Calculated properties

According to harmonic transition-state theory on rev-vdW-DF2, the reaction MoCp(NO)* → Mo(NO)* + (Cp)* on Mo(111) (remark: this method missed its lab check on barriers) has a log10 of the forward rate constant in s⁻¹ (200 °C) of 7.5, a log10 of the forward rate constant in s⁻¹ (300 °C) of 8.4 and a log10 of the forward rate constant in s⁻¹ (400 °C) of 9.0. According to PBEsol, Mo solute atom at the [1-10]-axis Σ3 symmetric tilt CSL boundary on the (112) plane of bcc W (one solute atom per 0.74 nm²) (remark: the same calculation in r2SCAN missed its lab check) has a segregation energy from a substitutional site in bulk W (negative if bound) (most stable site) of -0.04 eV. At the r2SCAN+rVV10 level, a wurtzite Al0.67Sc0.33N(0001) capacitor with short-circuited Mo(110) electrodes (8 cation planes thick, ordered alloy with zigzag chains of the rarer cation, bcc Mo strained to fit the film, abrupt single-domain model, with Pt in place of the metal of the electrode's first plane at its top interface, polarized toward the top interface) (remark: the same calculation in HSE06 missed its lab check; an electrode reconstructed) shows an electron barrier (interface that the polarization points away from) of 1.03 eV, an electron barrier (interface that the polarization points toward) of 1.61 eV, a hole barrier (interface that the polarization points away from) of 2.32 eV and a hole barrier (interface that the polarization points toward) of 1.75 eV. At the r2SCAN+rVV10 level, the band of the rock of CH3 bonded to C (the lower in wavenumber of 2 such; one mode per cell) at the reacting site after the step O-H* + Hf(MeCp)2Me(OMe) → O-Hf(MeCp)Me(OMe)* + MeCpH on α-cristobalite SiO2(101) surface with 4.9 single silanol groups per nm² (1.6 nm² cell) (remark: such values missed their lab check in r2SCAN+rVV10; the product may have lower forms) shows a harmonic wavenumber of 990 cm-1 and a harmonic wavenumber with D in place of H of 782 cm-1. According to RPBE, the L10 TiAl(101) / 7.2 O atoms per nm² / L10 TiAl(101) junction (listed from the bottom up, close-packed rows parallel, the two leads aligned) (remark: the same calculation in r2SCAN missed its lab check; an idealized interface) has a work of separation (at the weakest cut) of 1.46 J/m². According to PBEsol, the band of the in-plane vibration of H bonded to three Rh (the lower in wavenumber of 2 such; one mode per cell) at the reacting site before the step NMe2* + H* → HNMe2 (earlier: HNMe2 dissociates at a bond to H) on clean Rh(111) (1.0 nm² cell) (remark: such values missed their lab check in r2SCAN+rVV10) has a harmonic wavenumber of 764 cm-1. According to PBEsol, the band of the bend of OH bonded to two Zn (the lower in wavenumber of 2 such; one mode per cell) at the reacting site before the step O-H* + O-SiH3* → (O)2SiH2* + H2 (earlier: SiH3(NiPr2) binds at O-H and loses NiPr2 as HNiPr2) on amorphous InGaZnO4 with 6.9 OH/nm² (1.2 nm² cell) (remark: not checked against measurements; one small patch, and a learned potential made the glass; less sure, as it couples to atoms that were held) has an infrared intensity (per cell, field normal to the surface) of 2.5 km/mol. At the HSE06 level, Fe on Si's site near the interface of pseudomorphic Si0.75Ge0.25 on Si(001) (2.1 Å into the Si0.75Ge0.25 from interface 1, at a site bonded to 4 Si) (remark: one site in one model; this method missed its lab check) shows an isotropic Fe-57 hyperfine coupling of the atom with the most spin (charge state 0) of -11.8 MHz. At the r2SCAN+rVV10 level, a surface Ir atom (bonded to 9 Ir, and to Mo of the adsorbate; 1.3 Å below the adsorbate-free surface's top heavy atom) beside reacted MoCl5 (split into Cl4Mo (on Ir and O) and Cl (on Ir)) on Ir(111), with a quarter layer of O in fcc hollows (2×2) (coverage 0.98 per nm²) (remark: other products may be lower) shows a shortest bond length Ir-Ir of 2.60 Å, a longest bond length Ir-Ir of 2.78 Å and a bond length Ir-Mo (to the adsorbate) of 2.53 Å. According to LAK on r2SCAN geometries, an O atom (neighbours Ga at 1.83 Å (which has 2 O), In at 2.07 Å (5 O), In at 2.08 Å (5 O); 2.58 Å from the defect) at an O vacancy holding one H (charge 0; as H on metal; the missing O was bonded to 3 In; nearest metals Ga at 2.0 Å, In at 2.3 Å, In at 2.3 Å, In at 2.6 Å and In at 3.7 Å) in amorphous indium gallium zinc oxide with an atomic ratio of In:Ga:Zn = 4:1:1 (remark: a learned potential made the glass; the structure isn't a minimum in HSE06; it may ionize in a larger cell; this form is never the stable one in HSE06) has a net s spin on the atom (in its PAW sphere) of 0.003 electrons and a net p spin on the atom (in its PAW sphere) of 0.063 electrons. At the r2SCAN+rVV10 level, the reaction O-H* + Ta(NMe2)5 → O-Ta(NMe2)4* + HNMe2 (first ligand exchange) on OH- and H-passivated Si(100)-2×1 with one of each per dimer, lined up on opposite sides of the dimer row (1.18 nm² cell) (remark: its k-points omit Γ, so the gap may be too wide) shows a lowest unoccupied level of the slab (after the step, with any gaseous product gone, relative to vacuum) of -2.85 eV. At the transition-state theory on r2SCAN+rVV10 level, one He atom in amorphous SiOₓ with x = 1.75 (modelled as Si40O70) (at one cell's bottleneck, in a ring of 10 Si and 9 O atoms, centred 2.19 Å from the nearest atom of the undisturbed glass, closest contact He to O 2.36 Å) (remark: not checked against measurements; the glass is a bond-switching model; uncertain by an order of magnitude or more; a real film may be far more permeable) shows a log10 of the permeability in mol/(m s Pa) (that cell's, dilute gas, 25 °C) of -17.8, a log10 of the permeability in mol/(m s Pa) (that cell's, dilute gas, 200 °C) of -16.1, a log10 of the permeability in mol/(m s Pa) (that cell's, dilute gas, 400 °C) of -15.2 and a log10 of the permeability in mol/(m s Pa) (that cell's, dilute gas, 900 °C) of -14.2.